{"compound": "triclinic Nd2W2O13Te2", "space_group": "P-1", "method": "r2SCAN, of the electrons alone, at long wavelengths", "optical refractive index": 2.077, "birefringence Δn": 0.109}
{"compound": "trigonal PdK2C2", "space_group": "P-3m1", "method": "r2SCAN, of the electrons alone", "optical refractive index": 2.223, "birefringence Δn": 0.965}